Calculated properties

We ran r²SCAN+rVV10 with HSE06 band edges on monoclinic TiS3(001) contacted by hexagonal YSi2(10-10) (remark: this method failed a lab check: a barrier's change between two metals on one substrate) and found that its Schottky barrier Φn is 0.27 eV and its Schottky barrier Φp is 0.82 eV.
We ran r²SCAN+rVV10 with HSE06 band edges on cubic GeTe(110) contacted by tetragonal Mo3B2(201) (remark: this method failed a lab check: a barrier's change between two metals on one substrate) and found that its Schottky barrier Φn is 0.49 eV and its Schottky barrier Φp is -0.21 eV.
We ran r²SCAN with HSE06 band edges on a NbSi2/BP(110) Schottky contact (remark: this method failed a lab check: a barrier's change between two contacts on one III–V crystal; this method failed a lab check: a barrier's change between two nitrides or other such compounds on Si or Ge) and found that its Schottky barrier Φn is 1.33 eV and its Schottky barrier Φp is 0.62 eV.
When the interface between Si0.9B0.1O0.43N1.01 and 4H-SiC is calculated with r²SCAN with hybrid band edges (remark: a learned potential made the glass; this method failed a lab check: barrier for electrons), the conduction band lineup (Si0.9B0.1O0.43N1.01 measured from 4H-SiC) is 2.135 eV.
When amorphous Hf0.6Sc0.4O1.8 on InP is calculated with r²SCAN with hybrid band edges (remark: a learned potential made the glass; this method failed its lab check), the conduction band lineup (Hf0.6Sc0.4O1.8 measured from InP) is 2.639 eV and the valence band lineup (InP measured from Hf0.6Sc0.4O1.8) is 2.106 eV.
We ran r²SCAN+rVV10 with HSE06 band edges on Pm-3m HfRu(111) on Pnma Sb2Se3(100) (remark: this method failed a lab check: a barrier's change between two metals on one substrate) and found that its Schottky barrier Φn is 1.08 eV and its Schottky barrier Φp is 0.26 eV.
We ran r²SCAN+rVV10 with HSE06 band edges on single-layer WSSe (Se side down)/Ir(111) (remark: this method failed a lab check: a barrier's change between two contacts, against spectra) and found that its Schottky barrier Φn is 1.154 eV and its Schottky barrier Φp is 0.776 eV.
When cubic CaF2(111) contacted by hexagonal NbSe2(0001) is calculated with r²SCAN+rVV10 with HSE06 band edges (remark: this method failed a lab check: a barrier's change between two metals on one substrate), the Schottky barrier Φn is 5.32 eV and the Schottky barrier Φp is 4.17 eV.
When pyrochlore-type La2Zr2O7(110) contacted by tetragonal NbAs(103) is calculated with r²SCAN+rVV10 with HSE06 band edges (remark: this method failed a lab check: a barrier's change between two metals on one substrate), the Schottky barrier Φn is 2.14 eV and the Schottky barrier Φp is 3.41 eV.
When P6/mmm TiB2(10-11) on P-4m2 Si3Ge(210) [diamond structure (310)] is calculated with r²SCAN+rVV10 with HSE06 band edges (remark: this method failed a lab check: a barrier's change between two metals on one substrate), the Schottky barrier Φn is 0.41 eV and the Schottky barrier Φp is 0.41 eV.
We ran r²SCAN+rVV10 with HSE06 band edges on trigonal Ag2BaS2(0001) contacted by hexagonal ScB2(10-11) (remark: this method failed a lab check: a barrier's change between two metals on one substrate) and found that its Schottky barrier Φn is -0.03 eV and its Schottky barrier Φp is 2.01 eV.
We ran r²SCAN+rVV10 with HSE06 band edges on InSe(0001) [P6_3/mmc] contacted by monoclinic ZrTe3(001) (remark: this method failed a lab check: a barrier's change between two metals on one substrate) and found that its Schottky barrier Φn is 0.61 eV and its Schottky barrier Φp is 0.51 eV.
When orthorhombic Ba3P4(110) contacted by trigonal Ta2C(01-11) is calculated with r²SCAN+rVV10 with HSE06 band edges (remark: this method failed a lab check: a barrier's change between two metals on one substrate), the Schottky barrier Φn is 0.34 eV and the Schottky barrier Φp is 0.73 eV.
We ran r²SCAN+rVV10 with HSE06 band edges on tetragonal BPO4(100) contacted by tetragonal NbAs(101) (remark: this method failed a lab check: a barrier's change between two metals on one substrate) and found that its Schottky barrier Φn is 3.13 eV and its Schottky barrier Φp is 6.50 eV.
When cubic Cu3TaS4(100) contacted by cubic LaCd(100) is calculated with r²SCAN+rVV10 with HSE06 band edges (remark: this method failed a lab check: a barrier's change between two metals on one substrate), the Schottky barrier Φn is 0.95 eV and the Schottky barrier Φp is 1.89 eV.
We ran r²SCAN+rVV10 with HSE06 band edges on P63/mmc AuSn(10-10) on C2/m MgMoO4(110) (remark: this method failed a lab check: a barrier's change between two metals on one substrate) and found that its Schottky barrier Φn is 0.94 eV and its Schottky barrier Φp is 4.17 eV.